{"formula": "Al₃MgSiAs₅", "sg": "C222₁", "xc": "DFT-r2SCAN", "energy of formation [eV/atom]": -0.53}